DFT (PBEsol) predicts that Sc4CdCu2Zn intermetallic in R-3m, No. 166 has a formation enthalpy of -0.27 eV per atom. WC predicts that mercury telluride (HgTe) in P6_3/mmc, No. 194 has a formation enthalpy of -0.03 eV per atom. When HgTe (F-43m) is measured, the formation enthalpy is -33.9 kJ/mol (298 K).